r²SCAN predicts that the (331) face of In26 Mo1 P26 Sn1 (F-43m) (remark: may be polar) has a surface energy γ of 0.72 J m-2.
r2SCAN+rVV10 gives the (131) surface of Sr2PtO3 (Ama2) (remark: may be polar) a surface energy γ of 1.03 J m-2.
r²SCAN predicts that the (010) face of S3 Se1 Si1 Th1 (C2) has a surface energy γ of 0.29 J m-2.
r²SCAN gives the (11-1) face of Cd30 S11 Se21 Sn1 (Cm) a surface energy γ of 0.40 J m-2.
r²SCAN gives the (321) face of S16 Sn1 Zn15 (I-43m) (remark: perhaps lowered by a distortion) a surface energy γ of 0.54 J m-2.
r²SCAN predicts that the (010) surface of Cd27Be6Ga2S35 (P1) has a surface energy γ of 0.58 J m-2.
r2SCAN+rVV10 gives the (120) surface of GaAlN2 (Pna21) a surface energy γ of 2.34 J m-2.
r2SCAN+U gives the (11-3) face of Al2 Ni9 O12 (C2/m) a surface energy γ of 1.69 J m-2.